Q: What does DFT (r2SCAN) give for CaGd2N2 [P4/nmm, No. 129]?
A: The theoretical band gap is 0.00 eV.